Simulation summary

* cotunnite-type barium bromide, on the r2SCAN+rVV10 structure: G0W0 and the Bethe-Salpeter equation, for the lowest exciton, which may be dark or indirect computed optical gap E_opt 6.27 eV
* monoclinic Rb3Nb2AsSe11 (Cc), on the r2SCAN+rVV10 structure: r²SCAN+rVV10 with independent particles and HSE06's gap, where absorption reaches 1 per μm (remark: by direct transitions alone, 0.07 eV above the indirect gap) computed optical gap E_opt 2.02 eV
* PdSe (P42/mbc), on the r2SCAN structure: G0W0 and the Wannier-Mott model, for the lowest exciton, which may be dark or indirect (remark: estimated for the indirect exciton, with the direct one at 0.79 eV, and with the binding by the Wannier–Mott model) computed optical gap E_opt 0.69 eV [observed: PdSe (B34, P42/m): band gap 0.2 eV (polycrystal, thermal gap, n-type)]
* orthorhombic Cs4Ge(P2Se6)2 (Pca2_1), on the r2SCAN+rVV10 structure: r²SCAN+rVV10 with independent particles and HSE06's gap, where absorption reaches 1 per μm computed optical gap E_opt 2.27 eV [observed: Cs4Ge(P2Se6)2 (orthorhombic): band gap 2.0 eV]